Calculated properties

## UCuBi2 (P4/nmm)
mTASK results
remark: not the ground state
net magnetization: 0.7 Bohr magnetons per atom

## CoLaNiP₂, (100) slab, ≈8 Å thick, La → Y substitution at the outermost La sites
HSE06 results
DOS within ~0.2 eV of E_F: 0.375 states/eV per atom